Computed values

crystal; case; method; remark; Mo-O bond length of the newly formed bond in the product [Å]
amorphous SiO2 with 4.1 OH per nm²; "reaction O-H* + (O)2MoCl3* → (O)3MoCl2* + HCl (later ligand exchange; following O-H* + MoCl5 → O-MoCl4* + HCl and then O-H* + O-MoCl4* → (O)2MoCl3* + HCl; the grafted Mo is bonded to two O of the surface), 1.45 nm² cell"; r2SCAN+rVV10; one patch of a glass that a learned potential made; 2.07